crystal	space group	functional	result
V3CrIr6	P21/m	r2SCAN	magnitude of ms(Cr) with SOC 2.34 Bohr magnetons
Y2MnHfO6	P21/c	r2SCAN+U	B0 152 GPa
Sr3In4Ga2	C2/m	r2SCAN	reflectivity (450 nm) 58 %; reflectivity (550 nm) 61 %; reflectivity (633 nm) 58 %; reflectivity (650 nm) 58 %
ZrRuB₄	Cmmm	r2SCAN	avg. Im ε_inter for λ from 800 to 2500 nm 29